Calculated properties

Calculations on phosphorus replacing oxygen in ZrGeO$_4$ (zirconium germanate) (I4$_1$/amd) (1/24 substitution) with HSE06 hybrid DFT yield a cell length a of 6.782 angstrom, a c of 6.338 angstrom, an average distance from the dopant site to its nearest neighbor of 2.129 angstrom and a relative change in mean atomic volume of 3.727 %.